Computed values

Compound	Symmetry	System	Method	Remark	Result
Si–C bond scission by water in the low-k SiOCH cluster model SiF3–CH3 under aqueous conditions	-	3 further explicit waters, in pure water, an alternative to the lowest path found, associative path	PBE0-D3(BJ)/SMD//B3LYP-D4	this method missed its lab check	effective activation Gibbs energy at 25 °C (maximum rise above the lowest preceding minimum, reactants included) 147.5 kJ mol⁻¹
free pair of neutral helium and silicon atoms	-	lowest electronic state found, relative to the separate atoms	scalar-relativistic ωB97M-V	not checked against measurements	interatomic potential at 0.05 Å 5836.2 eV; interatomic potential at 0.07 Å 3752.5 eV; interatomic potential at 0.1 Å 2258.5 eV; interatomic potential at 0.125 Å 1596.0 eV; interatomic potential at 0.15 Å 1178.3 eV; interatomic potential at 0.2 Å 705.9 eV
beta-silicon nitride	-	nearest-neighbor Si_N–Hf_Si pair, charge +4, Cs symmetry, atom: the defect's Si, with 4 N and 1 Si as neighbours	DFT (r2SCAN)	further local modes may be missing	on-site IFC along the stiffest principal axis (rest of the lattice fixed) 51.8 eV/Å²; on-site IFC (intermediate axis, other atoms fixed) 31.1 eV/Å²; lowest eigenvalue of the single-atom Hessian (all other atoms frozen) 22.5 eV/Å²
the reaction ZrCl3* → ZrCl2* + Cl* on Si-terminated ZrSi2(021) (axes c < a < b)	-	-	r2SCAN+rVV10//rev-vdW-DF2	this method puts whole depositions too far uphill	reaction energy E_rxn, non-interacting separate adsorbates -0.05 eV
TiN	Fm-3m	(3 -1 1) surface, unreconstructed, vicinal to (100), lowest-energy edge termination in PBEsol at midway chemical potentials, whose least coordinated atom is N with 3 neighbours, with 0.5 more N atoms per period than the crystal and its terraces would have	DFT-PBEsol	not checked against measurements	electron work function 4.5 eV
gas-phase dissociative electron attachment e⁻ + HfI(NMe2)3 → Hf(NMe2)3 + I⁻	-	-	ωB97M-V//ωB97X-D3(BJ)	not checked against measurements	Eth (thermochemical, 0 K) 1.33 eV
gas-phase reaction Y(NCO)3 → Y(NCO)2 + NCO	-	-	a collision-limit estimate on PBE0-D3(BJ)	not checked against measurements	upper limit of log10 k∞ (k∞ in s⁻¹) at 200 °C -36.9; upper limit of log10 k∞ (k∞ in s⁻¹) at 300 °C -27.1; upper limit of log10 k∞ (k∞ in s⁻¹) at 400 °C -20.3
(010) facet of YF3	-	top Y atom (originally bonded to 8 F) carrying 2 acac (the surface has 2 F fewer), 1.66 nm² cell	r2SCAN+rVV10	a state may be metastable	Bader charge of the Y atom 2.41 e; total ligand charge from Bader analysis -1.47 e; outward relaxation of the Y atom 0.15 Å; shortest Y-surface bond distance, d_min 2.28 Å; number of bonds anchoring the yttrium atom to the surface that remain 6
4H-silicon carbide	-	Mn_Si, 4H polytype, charge +1, spin 1, on the hexagonal site of Si, about C3v symmetry	DD-PBE0 on HSE06 geometries	may be spin-contaminated	total carbon spin population -0.56 electrons; total manganese spin population 2.44 electrons; total silicon spin population 0.12 electrons
isolated Ru adatom on 2 ML of pseudomorphic Ru on Cu(111)	-	-	RPBE	not checked against measurements; the adatom is partly embedded, or the surface buckles under it; probably depends on the cell's size; functionals disagree on its spin; the added element's arrangement is assumed	lowest-barrier direction's hop activation energy 1.345 eV
the gas-phase dissociative electron attachment e⁻ + TiCl4(CO) → TiCl3(CO) + Cl⁻	-	-	PBE0-D3(BJ)//ωB97X-D3(BJ)	not checked against measurements	Eth (thermochemical, 0 K) -0.27 eV
amorphous 2:2:1 indium-gallium-zinc oxide	-	H atom (of a hydroxyl; nearest O at 0.996 and 1.67 Å; its O has Ga at 1.86 Å (which has 4 O), Ga at 1.92 Å (6 O)) at interstitial H (charge +1; as a hydroxyl; nearest metals Ga at 2.3 Å, Ga at 2.4 Å, Ga at 2.6 Å, Zn at 2.7 Å and In at 2.7 Å)	HSE06 on r2SCAN geometries	such values missed their lab check, which had only other elements; a learned potential made the glass	electric quadrupole coupling constant C_Q of the ²H nucleus 0.197 MHz; η (EFG) 0.10
gas-phase reaction TiCp2(OEt)2 → TiCp2(OEt) + OEt	-	-	PBE0-D3(BJ)	-	Ti-O bond length to the leaving ligand in the reactant 1.860 Å; total Wiberg-Mayer bond order to the dissociating ligand 0.88; compliance-based force constant of the bond that breaks 241 N/m; QTAIM charge of the leaving ligand in the reactant -0.60 e; electronic dissociation energy to frozen fragments 351 kJ mol⁻¹
gas-phase reaction CdMe → Cd + Me	-	-	a collision-limit estimate on CCSD(T)//PBE0-D3(BJ)	not checked against measurements	upper limit of log10 k∞ (k∞ in s⁻¹) at 200 °C 11.2; upper limit of log10 k∞ (k∞ in s⁻¹) at 300 °C 11.9; upper limit of log10 k∞ (k∞ in s⁻¹) at 400 °C 12.4
hydrogenated amorphous silicon carbon nitride (SiCN:H) with 39 at.% H (model composition Si36N22C28H54)	-	reaction Si-H + HBr → Si-Br + H2 of one molecule with one Si-H bond, at one 1.5 Å bond picked as typical, with the attacked Si bonded to 1 H, 1 N and 2 C, and the leaving H to 1 Si	r2SCAN+rVV10	this method missed its lab check on reaction energies; the glass is a bond-switching model	free energy change of the reaction at 25 °C with the by-product evolved as gas and every gaseous species at 1 bar -0.98 eV; free energy change of the reaction at 400 °C with the by-product evolved as gas and every gaseous species at 1 bar -0.89 eV; free energy change of the reaction at 900 °C with the by-product evolved as gas and every gaseous species at 1 bar -0.80 eV
a-MoO3 surface (4.1 OH nm⁻²) representing the native oxide of molybdenum	-	reaction SiMe2(NMe2)2 → SiMe2(NMe2)* + NMe2* (SiMe2(NMe2)2 = bis(dimethylamino)dimethylsilane), 1.46 nm² cell	r2SCAN+rVV10	one patch of a glass that a learned potential made	product-state length of the newly formed Si–O bond 1.70 Å; product-state length of the newly formed N–Mo bond 1.96 Å